r²SCAN-L gives ZrSi2C3 (space group Imm2) (-3.6% biaxial strain in the (100) plane, other dimensions held) an E_strain of 52.62 meV atom⁻¹ and a mean in-plane normal stress in the tension-positive convention of -20.37 GPa.
DFT-r2SCAN predicts that InAl5Sb6 (space group P3m1, trigonal) has a lowest zone-centre optic mode frequency (negative when imaginary) of 29.18 cm⁻¹, an orientation-averaged phonon thermal conductivity at 300 K of 21.56 W m-1 K-1, a κph(300 K) perpendicular to the c axis of 26.41 W m-1 K-1 and an average lattice thermal conductivity of the isotopically pure crystal at 300 K of 22.10 W m-1 K-1.
DFT-r2SCAN gives NbTaW2Si2 (space group Fmm2) a lowest zone-centre optic mode frequency (negative when imaginary) of 99.18 cm⁻¹.
PET-OMat-S (machine-learned potential) predicts that SnSe2 (space group I-42d) (-4.5% uniaxial strain along [110], other dimensions held) has a lowest zone-centre optic mode frequency (negative when imaginary) of 36.01 cm⁻¹.
DFT-HSE06 predicts that MgHg3S4 (space group P3m1) has a mean atomic volume of 25.2 Å³/atom.
N12 predicts that ScNiAl2 (space group Cmcm, orthorhombic) has a mean atomic volume of 15.6 Å³/atom.
DFT (LDA) gives Ca2PdO4 (space group Cmmm, orthorhombic) (remark: doubtful) a directional harmonic mean hole mass ⟨1/mh*⟩⁻¹ of 1.489 m_e.
LDA (VWN) predicts that FeB-type TiSi (space group Pnma, orthorhombic) has an electronic density of states near the Fermi level (within about 0.2 eV) of 0.317 states/eV per atom.
DFT-PBEsol gives Cu2CdSiS4 (space group Pc) a K0 of 83 GPa.
DFT-PBEsol predicts that ZrGe (space group Cm, monoclinic) (P = 3 GPa) has a calculated band gap Eg of 0.00 eV. In experiments on ZrGe (Pnma) at ambient pressure, the band gap is 0 eV (metallic, no gap).
DFT-PBEsol gives ScInN2 (space group P4/nmm, tetragonal) a calculated direct band gap of 0.519 eV.
PET-OMat-S (machine-learned potential) predicts that MgZnO2 (space group P-4m2, tetragonal) ((001) biaxial strain, ε = -4.5%) has an E_strain of 20.31 meV atom⁻¹ and a mean in-plane normal stress in the tension-positive convention of -6.162 GPa.
LAK gives ZnZr2N (space group R-3m, rhombohedral) a calculated band gap Eg of 0.00 eV.
HSE12 predicts that Pd3FeAg2 (space group P4/mmm) (remark: doubtful: it relaxed to a cell whose proportions differ from the given one's by over 8%) has a mean atomic volume of 15.7 Å³/atom.
DFT-r2SCAN gives SrRhSn (space group P4/nmm) a mean atomic volume of 25.8 Å³/atom.
DFT-r2SCAN predicts that KTlS3 (space group Cmc21, orthorhombic) ([001]–[010] shear strain: +3.38%) (remark: doubtful) has an average electronic part of the relative permittivity of 5.897 and an isotropically averaged refractive index n(λ → ∞) of 2.428.
DFT-PBEsol gives WNb2Mo5 (space group I4/mmm, tetragonal) a mean atomic volume of 15.8 Å³/atom.
DFT-HSE06 gives BaMg2SbBi (space group P3m1) (on the lattice of SrMg2SbBi) a calculated band gap Eg of 1.22 eV.
DFT-HSE06 gives Pt6CdAg3 (space group Pm) (+1.5% biaxial strain in the (010) plane) an electronic density of states near the Fermi level (within about 0.2 eV) of 0.420 states/eV per atom and a mean in-plane normal stress in the tension-positive convention of 4.667 GPa.
MACE-MPA-0 (machine-learned potential) predicts that Y4Ag3AuTe2 (space group Imm2) has a polycrystalline transverse sound velocity of 1.787 km s⁻¹ and a Debye temperature derived from elastic moduli of 199.2 K.
DFT-r2SCAN predicts that MoAl2 (space group P2/m, monoclinic) (keeping the TiAl2 lattice) has an electronic density of states near the Fermi level (within about 0.2 eV) of 0.713 states/eV per atom, an orientationally averaged unscreened plasma frequency of 4.251 eV and a ρ0λ averaged over transport directions of 11.84 10⁻¹⁶ Ω m².
DFT-HSE06 predicts that Na2BiSbSe4 (space group P2/m, monoclinic) has a formation energy per atom of -0.72 eV per atom.
DFT-r2SCAN predicts that Rh2Ni2Mg3In (space group Fmmm, orthorhombic) ((100) biaxial strain, ε = +3%) has a longest Rh–neighbour distance in the first coordination sphere of 2.711 angstrom and a strain perpendicular to the (100) plane of -2.639 %.
SOGGA gives Zr3Zn2Sn (space group P4/mmm, tetragonal) a mean atomic volume of 18.9 Å³/atom.
HISS predicts that TiNiCuAl (space group P-6m2, hexagonal) (keeping the ZrNiCuAl lattice) has a calculated band gap Eg of 0.00 eV.
RPA@r²SCAN gives YNiAgZn (space group R3m) a formation energy per atom of -0.26 eV per atom.
DFT (LDA) gives ZrMnCoGe (space group F-43m, cubic) (keeping the TiMnCoGe lattice) a maximum spin magnetic moment on a single atom of 0.000 μB.
r²SCAN+SOC gives Ta2VCN2 (space group Pm, monoclinic) a calculated band gap Eg of 0.00 eV.
r²SCAN+D3(BJ) predicts that CuSnS3 (space group R-3) has a lattice parameter a of 6.223 angstrom, a lattice parameter c of 18.54 angstrom, a ρ of 4.461 g/cc, a mean nearest-neighbor separation of 2.256 angstrom, a minimum first-shell distance around Sn of 2.558 angstrom and a longest Sn–neighbour distance in the first coordination sphere of 2.563 angstrom.
DFT (LDA) predicts that ScLiTe2 (space group R3m, rhombohedral) (remark: doubtful: it includes the strain energy of another functional's geometry) has a formation energy per atom of -1.15 eV per atom.
DFT-r2SCAN gives BaTaNbF6 (space group P312, trigonal) a formation energy per atom of -2.99 eV per atom.
DFT-HSE06 predicts that Be2C3 (space group Pnnm, orthorhombic) (+1.2% strain applied along the [010] axis) has a calculated direct band gap of 3.066 eV.